DFT results

Compound, Space group, Case, Functional, Remark, Specific surface energy [J/m^2]
Rh₂O₃(II), -, "(010) face, 7.7 Å film", DFT (PBEsol), -, 1.82
orthorhombic Ga₅P₃As₂, "Imm2, #44", "(100) face, 3.9 Å film", DFT (PBEsol), -, 0.64
monoclinic MgRuO₄, "P2/c, #13", "(001) face, 7.6 Å film", optB86b-vdW, doubtful: it includes the strain energy of another functional's geometry, 1.36
cubic Zr₆In₂N, "Fm3̄m, #225", "(111) face, 10.3 Å film", optPBE-vdW, doubtful: it includes the strain energy of another functional's geometry, 1.64